Simulation summary

We ran B2GP-PLYP-D3(BJ)//ωB97X-D3(BJ) on the gas-phase dissociative ionization e⁻ + BMe(PH3) → B(PH3)⁺ + CH3 + 2 e⁻ (remark: not checked against measurements; a ground state's spin is unsure) and found that its reaction threshold energy from thermochemistry at 0 K is 10.46 eV. When the Sn⁺ + Cl + 2e⁻ channel of gas-phase SnCl electron ionization is calculated with B2GP-PLYP-D3(BJ)//ωB97X-D3(BJ) (remark: not checked against measurements), the reaction threshold energy from thermochemistry at 0 K is 10.92 eV. When the gas-phase ion-pair formation e⁻ + MoCl3(OEt) → MoCl3⁻ + OEt⁺ (rearranged) + e⁻ is calculated with r²SCAN-D4//ωB97X-D3(BJ) (remark: not checked against measurements), the reaction threshold energy from thermochemistry at 0 K is 7.48 eV. When the gas-phase dissociative ionization e⁻ + MoCpCl(CO)2 → MoCl(CO)2 + Cp⁺ + 2 e⁻ is calculated with B2GP-PLYP-D3(BJ)//ωB97X-D3(BJ) (remark: not checked against measurements; a ground state's spin is unsure), the reaction threshold energy from thermochemistry at 0 K is 12.63 eV. We ran CCSD(T)//ωB97X-D3(BJ) on the gas-phase dissociative ionization e⁻ + NEtMe2 → CH3N(CH2)CH2CH3⁺ + H + 2 e⁻ (parent molecule: ethyldimethylamine) and found that its reaction threshold energy from thermochemistry at 0 K is 9.26 eV. When the polar dissociation of an isolated RuO$_3$F$_2$ molecule to RuO$_2$F$_2$⁺ and O⁻ by electron impact is calculated with r²SCAN-D4//ωB97X-D3(BJ) (remark: not checked against measurements), the reaction threshold energy from thermochemistry at 0 K is 11.75 eV. We ran B2GP-PLYP-D3(BJ)//ωB97X-D3(BJ) on the gas-phase dissociative ionization e⁻ + In(iPr)2 → In(iPr) + iPr⁺ + 2 e⁻ (remark: not checked against measurements) and found that its reaction threshold energy from thermochemistry at 0 K is 8.04 eV. When the gas-phase dissociative electron attachment e⁻ + SiMe3(OEt) → SiMe2(OEt)⁻ + CH3 is calculated with CCSD(T)//ωB97X-D3(BJ) (remark: not checked against measurements), the reaction threshold energy from thermochemistry at 0 K is 2.97 eV. When the gas-phase ion-pair formation e⁻ + GeH3(SiMe3) → GeH2(SiMe3)⁺ + H⁻ + e⁻ is calculated with PBE0-D3(BJ)//ωB97X-D3(BJ) (remark: not checked against measurements), the reaction threshold energy from thermochemistry at 0 K is 9.64 eV. We ran PBE0-D3(BJ)//ωB97X-D3(BJ) on the gas-phase dissociative ionization e⁻ + RhCp(CO)(SMe2) → Rh(CO)(SMe2)⁺ + Cp + 2 e⁻ (remark: not checked against measurements; a ground state's spin is unsure) and found that its reaction threshold energy from thermochemistry at 0 K is 10.01 eV. When the gas-phase electron-impact dissociative ionization e + SiF(NH$_2$)$_3$ → SiF(NH$_2$)$_2$⁺ + NH$_2$ + 2e is calculated with ωB97M-V//ωB97X-D3(BJ) (remark: not checked against measurements), the reaction threshold energy from thermochemistry at 0 K is 11.18 eV. When the gas-phase ion-pair formation e⁻ + AsHI → AsI⁺ + H⁻ + e⁻ is calculated with PBE0-D3(BJ)//ωB97X-D3(BJ) (remark: not checked against measurements), the reaction threshold energy from thermochemistry at 0 K is 10.56 eV.